First-principles data

| Formula | System | Theory | Remark | Result |
|---|---|---|---|---|
| O interstitial in 1:1:2 (In:Ga:Zn) amorphous In-Ga-Zn oxide | site where it relaxes to a peroxide ion at charge 0, O bonded to Ga (1.97, 2.05 Å) and its partner O to Ga (1.92 Å), Zn (1.95 Å), EF at the conduction band bottom, against ½O2 | DD-PBE0 | a learned potential made the glass; not checked against measurements, and a related check on crystals missed; one site in one model; includes a lasting rearrangement of the glass | formation energy in charge state -2 -1.85 eV |
| interstitial O in amorphous In-Zn oxide (In:Zn = 5:1) | at a site where it rests at charge 0 as a peroxide ion, with O bonded to In at 2.26 Å, In at 2.33 Å, and O bonded to Zn at 2.06 Å, In at 2.29 Å, In at 2.36 Å, Fermi level at the conduction band minimum, against ½O2 | HSE06 (relaxed in HSE06) | a learned potential made the glass; not checked against measurements, and a related check on crystals missed; one site in one model; a lower form of another sort isn't counted | formation energy in charge state -1 0.25 eV |
| CH3CHOH adsorbed on the Ru(0001) surface precovered with 4.9 × 10^14 C2H5/cm² | A = 1.02 nm² | RPBE//rev-vdW-DF2 | the same calculation in rev-vdW-DF2 missed its lab check on clean surfaces; the layer has a lower arrangement that the search missed; the search may have missed a lower arrangement of the layer | ΔE_form with CH4, H2O and H2 gases as the energy reference 3.61 eV; ΔE_ads relative to the clean surface (positive = weaker adsorption) 1.14 eV |
| Cu interstitial close to the Si(001)/Si4O5N2 interface | 0.0 Å into the Si from interface 2, bonded to 1 H + 1 N + 1 O + 2 Si at charge +1, Fermi level at the VBM of Si, against fcc Cu | r²SCAN | one site in one model; not checked against measurements | defect formation energy in charge state +1 1.23 eV |
| V_N near the Al2O3/Al0.25Ga0.75N(0001) interface | 6.1 Å into the Al0.25Ga0.75N from interface 2, the N face, (000-1), of Al0.25Ga0.75N against Al2O3, at a site bonded to 1 Al + 3 Ga, Fermi level at the VBM of Al0.25Ga0.75N, against N2 molecules | HSE | one site in one model; not checked against measurements | defect formation energy in charge state +3 -0.05 eV; defect formation energy in charge state +1 1.33 eV; defect formation energy in charge state 0 4.60 eV; defect formation energy in charge state -1 8.06 eV |
| NH2NH* on I-precovered Mo(321), 5.4 I nm⁻² | A = 1.11 nm² | RPBE//rev-vdW-DF2 | the same calculation in rev-vdW-DF2 missed its lab check on clean surfaces; the layer rearranges into a higher form than its reference, and a lower one may exist | formation energy referenced to gas-phase NH3 and H2 1.65 eV; ΔE_ads relative to the clean surface (positive = weaker adsorption) 1.11 eV |
| In on Al's site near the interface of Al2O3 on As-terminated In0.5Ga0.5As(001) | 5.1 Å into the amorphous Al2O3 from interface 1, the upper As-terminated (001) face of In0.5Ga0.5As against Al2O3, at a site bonded to 5 O, Fermi level at the VBM of In0.5Ga0.5As, against tetragonal In and fcc Al | HISS | one site in one model; includes a wider rearrangement of the stack; a hybrid's energy for a metal is a doubtful reference; not checked against measurements | defect formation energy in charge state -1 5.84 eV |
| As vacancy near the interface of In0.5Al0.5As strained in-plane to the In0.5Ga0.5As(001) lattice | 3.7 Å into the In0.5Ga0.5As from interface 1, at a site bonded to 2 Ga + 2 In, Fermi level at the VBM of In0.5Ga0.5As, against grey As | HISS | one site in one model; the defect moves or rebonds away from this site; not converged with the cell's size; not checked against measurements | defect formation energy in charge state -3 6.88 eV |
| CH2OH adsorbed on the Rh(211) surface precovered with 2.8 × 10^14 CH2CHCH2/cm² | A = 1.07 nm² | rev-vdW-DF2 | this method missed its lab check on clean surfaces | ΔE_form with CH4, H2O and H2 gases as the energy reference 0.95 eV; ΔE_ads relative to the clean surface (positive = weaker adsorption) 0.39 eV |
| V_Si near the HfO2/Si(001) interface | 1.7 Å into the Si from interface 1 (upper Si(001) face against HfO2), 4 Si-bonded site, EF at VBM(Si), Si reservoir | HSE | one site in one model; the defect moves or rebonds away from this site; includes a wider rearrangement of the stack; not converged with the cell's size; not checked against measurements | defect formation energy in charge state 0 2.44 eV |
| atomic Al adsorbed on Al/Rh-terminated RhAl(110) precovered with 4.0 Cl per nm² | A = 1.01 nm² | rev-vdW-DF2 | this method missed its lab check on clean surfaces; the layer rearranges into a higher form than its reference, and a lower one may exist; an adsorbed state may be short-lived | ΔE_form vs. Al(s) -0.21 eV; ΔE_ads relative to the clean surface (positive = weaker adsorption) 0.39 eV |
| a Ge vacancy near the interface of HfO2/SiO2 on Si0.75Ge0.25(001) strained to Si | 3.1 Å into the Si0.75Ge0.25 from interface 4, the lower (001) face of Si0.75Ge0.25 against SiO2, at a site bonded to 2 Ge + 2 Si, Fermi level at the VBM of Si0.75Ge0.25, against Ge | r²SCAN | one site in one model; not converged with the cell's size; not checked against measurements | defect formation energy in charge state +1 3.01 eV; defect formation energy in charge state 0 2.90 eV; defect formation energy in charge state -1 3.08 eV; defect formation energy in charge state -2 3.51 eV |
| CHCHCCHCH2CHC adsorbed on Pt(111) | - | RPBE//rev-vdW-DF2 | the same calculation in rev-vdW-DF2 missed its lab check | formation energy referenced to gas-phase CH4 and H2 9.04 eV |
| SiH2CH3* on Co/Si-terminated CoSi(100) precovered with 3.4 CH2CHCH2/nm² | A = 1.17 nm² | RPBE//rev-vdW-DF2 | the same calculation in rev-vdW-DF2 missed its lab check on clean surfaces; the layer rearranges into a higher form than its reference, and a lower one may exist | ΔE_form with CH4, SiH4 and H2 gases as the energy reference 0.96 eV; ΔE_ads relative to the clean surface (positive = weaker adsorption) 1.20 eV |
| near-interface oxygen interstitial in SiO2/4H-SiC(11-20) | 1.1 Å into the 4H-SiC from interface 2, bonded to 2 Si at charge 0, bonded to 2 Si at charge -2, Fermi level at the VBM of 4H-SiC, against O2 molecules | r²SCAN | one site in one model; its rebonding leaves an atom further out short of a bond; not converged with the cell's size; its depth differs with its charge; not checked against measurements | defect formation energy in charge state -2 3.42 eV |
| adsorbed CHCHNH on Al-terminated Ni2Al3(10-11) | - | RPBE//rev-vdW-DF2 | the same calculation in rev-vdW-DF2 missed its lab check | ΔE_form with CH4, NH3 and H2 gases as the energy reference 1.70 eV |
| single H atom on NiAl(110) (Al/Ni termination) with 3.2 preadsorbed CH2CHCH2 per nm² | A = 0.94 nm² | r²SCAN+rVV10//rev-vdW-DF2 | the same calculation in rev-vdW-DF2 missed its lab check on clean surfaces; the layer rearranges into a lower form than its reference | formation energy referenced to gas-phase H2 -0.52 eV; ΔE_ads relative to the clean surface (positive = weaker adsorption) -0.07 eV |
| CH3C(CH3)NCCH2 on η2-CuAl(001) with mixed Al/Cu termination (cell axes ordered b < c < a) | - | RPBE//rev-vdW-DF2 | the same calculation in rev-vdW-DF2 missed its lab check | ΔE_form with CH4, NH3 and H2 gases as the energy reference 6.09 eV |
| Ga substituting for As near the interface of Al2O3 with As-terminated GaAs(001) | 9.4 Å into the GaAs from interface 2, the lower As-terminated (001) face of GaAs against Al2O3, at a site bonded to 4 Ga, Fermi level at the VBM of GaAs, against α-Ga and grey As | HSE | one site in one model; not converged with the cell's size; a hybrid's energy for a metal is a doubtful reference; not checked against measurements | defect formation energy in charge state +2 2.79 eV; defect formation energy in charge state +1 2.55 eV; defect formation energy in charge state 0 2.53 eV; defect formation energy in charge state -1 2.93 eV |
| CHCHCHC adsorbed on Ru/Si-terminated CsCl-type RuSi(110) precovered with 14.4 Si per nm² | 0.97 nm² cell | rev-vdW-DF2 | this method missed its lab check on clean surfaces; the surface itself rearranges | formation energy referenced to gas-phase CH4 and H2 4.72 eV; ΔE_ads relative to the clean surface (positive = weaker adsorption) -0.33 eV |
| an O vacancy near the interface of amorphous La2O3 on amorphous SiO2 | 5.8 Å into the amorphous SiO2 from interface 2, at a site bonded to 2 Si, Fermi level at the VBM of amorphous La2O3, against O2 molecules | r²SCAN | one site in one model; includes a wider rearrangement of the stack; not converged with the cell's size; an unsure charge correction; not checked against measurements | defect formation energy in charge state +2 1.75 eV |
| AlH(acetylacetonato) adsorbate on Al/Ru-terminated RuAl(110) | acac: acetylacetonate | rev-vdW-DF2 | this method missed its lab check | ΔEf [Al(s), CH4(g), H2O(g), H2(g) reference] 1.21 eV |
| one water molecule incorporated either molecularly or dissociatively (two OH) in amorphous InGaO of composition In:Ga = 1:5 | at a site beside a void where it rests at charge 0 as two hydroxyls, with O bonded to Ga at 1.92 Å, In at 2.15 Å, and O bonded to Ga at 1.95 Å, In at 2.18 Å, Fermi level at the conduction band minimum, against water vapour | HSE | a learned potential made the glass; not checked against measurements, and a related check on crystals missed; without dispersion; one site in one model; includes a lasting rearrangement of the glass | formation energy in charge state 0 -0.63 eV |
| Hf(HCl)(NH)Cl on Hf/N-terminated HfN(100) | - | rev-vdW-DF2 | this method missed its lab check | ΔEf [Hf(s), HCl(g), NH3(g), H2(g) reference] -3.68 eV |
| interstitial O atom in the vicinity of the a-HfO2/a-InGaZnO4 interface | 0.8 Å into the amorphous HfO2 from interface 2, bonded to 1 Hf + 1 In + 1 O at charge 0, bonded to 3 Hf + 1 In at charge -2, Fermi level at the VBM of amorphous InGaZnO4, against O2 molecules | HSE | one site in one model; not checked against measurements | defect formation energy in charge state 0 0.79 eV; defect formation energy in charge state -1 3.21 eV |
| In on Si's site near the interface of amorphous SiO2 on amorphous InGaZnO4 | 0.9 Å into the amorphous SiO2 from interface 2, at a site bonded to 4 O, Fermi level at the VBM of amorphous InGaZnO4, against tetragonal In and Si | r²SCAN | one site in one model; includes a wider rearrangement of the stack; not converged with the cell's size; not checked against measurements | defect formation energy in charge state +1 6.54 eV |
| substitutional N on an O site near the amorphous HfO2/amorphous In3GaZn2O8 interface | 6.4 Å into the amorphous In3GaZn2O8 from interface 1, at a site bonded to 1 Ga + 2 In + 1 Zn, Fermi level at the VBM of amorphous In3GaZn2O8, against N2 molecules and O2 molecules | HSE | one site in one model; includes a wider rearrangement of the stack; not converged with the cell's size; its depth differs with its charge; not checked against measurements | defect formation energy in charge state +5 -2.73 eV; defect formation energy in charge state +4 -1.65 eV |
| interstitial Si near the interface of HfO2/SiO2 on Si(001) | 1.7 Å into the amorphous SiO2 from interface 2, the first interface of SiO2 with HfO2, bonded to 2 O at charge +2, bonded to 3 O + 1 Si at charge 0, Fermi level at the VBM of Si, against Si | r²SCAN | one site in one model; includes a wider rearrangement of the stack; not converged with the cell's size; not checked against measurements | defect formation energy in charge state +2 0.54 eV; defect formation energy in charge state +1 1.46 eV |
| V_O near the Al2SiO5/GaN(0001) interface | 0.8 Å into the amorphous Al2SiO5 from interface 1, the Ga face, (0001), of GaN against Al2SiO5, at a site bonded to 2 Al + 1 Ga, Fermi level at the VBM of GaN, against O2 molecules | HSE | one site in one model; not checked against measurements | defect formation energy in charge state +1 2.39 eV; defect formation energy in charge state 0 5.13 eV |
| Cl interstitial in 5:1:6 (In:Ga:Zn) amorphous In-Ga-Zn oxide | at a site where it relaxes in charge state -1 to a chloride ion with Cl–Zn bond lengths of 2.34, 2.43 and 2.51 Å, Fermi level at the CBM, relative to ½Cl2 | HSE06 (relaxed in HSE06) | a learned potential made the glass; not checked against measurements; one site in one model; includes a lasting rearrangement of the glass | formation energy in charge state -1 -0.79 eV |
| interstitial H near the interface of amorphous Al2O3 on β-Ga2O3(-201) | 4.7 Å into the amorphous Al2O3 from interface 1, bonded to 1 O at charge +1, bonded to 2 Al at charge -1, Fermi level at the VBM of β-Ga2O3, against H2 molecules | HISS | one site in one model; not checked against measurements | defect formation energy in charge state 0 2.82 eV; defect formation energy in charge state -1 6.89 eV |
| IrO(CH2CHCHCH2) adsorbed on the Ir (100) facet | - | rev-vdW-DF2 | this method missed its lab check; some starts fell apart, so it may be short-lived | ΔEf [Ir(s), CH4(g), H2O(g), H2(g) reference] 3.07 eV |